monoclinic Cd2ZnSeSTe in Cm / HSE06 hybrid DFT (remark: doubtful: it includes the strain energy of another functional's geometry) / energy relative to the composition-weighted average of Cd2ZnS2Te and Cd2ZnSe2Te in their P3m1 forms 0.875 meV atom⁻¹